According to DFT-r2SCAN, the (211) surface plane of BaAu3Ga4 (P4/mmm) has a WF of 3.40 eV.

At the r2SCAN+rVV10 level, the (10-12) surface plane of RaNbO3 (P63/mmc) shows a WF of 2.32 eV.

According to DFT-r2SCAN, the (001) surface plane of BaIrGa4 (Pmma) has a WF of 2.35 eV.

At the DFT-r2SCAN level, the (11-24) surface of nickeline (NiAs) (P63/mmc) (no spin) shows a WF of 4.92 eV.

At the DFT-r2SCAN level, the (110) surface plane of Cr5B4 (P42/mmc) shows a WF of 5.07 eV.

At the DFT-r2SCAN level, the (0001) surface plane of C40 HfSn2 shows a WF of 4.01 eV.

According to DFT-r2SCAN, the (001) surface of Ni2IrGa3 (Cmmm) (no spin) has a WF of 4.59 eV.

At the DFT-r2SCAN level, the (0001) surface plane of Hf8In4N5 (P-6m2) shows a WF of 4.04 eV.